First-principles data

r²SCAN gives HfAgSn2 (P4/mmm) a ΔEf of -0.1 eV per atom.
r2SCANh gives Be19B2C9 (R3m) a calculated minimum direct energy gap of 3.12 eV, a ρ_calc of 2.49 g/cm³ and a formation energy ΔEcp relative to the most competing phases of 20 meV/atom.
the learned potential PET-MAD, at its own relaxed structure and not DFT's gives Ba2C3 (Immm) a MLIP-relaxed volume of 23.11 Å³ per atom, a MLFF-predicted E_form after MLFF relaxation of -0.171 eV per atom and a ΔE_MLIP vs. competing phases (all phases MLIP-relaxed) of -60 meV/atom.
r²SCAN predicts that Y2CuC (C2/m) (NM calculation) has a ρ_calc of 5.31 g/cm³, an atomisation energy per atom of 5.22 eV per atom and a density of states at the Fermi energy of 0.607 per eV per atom.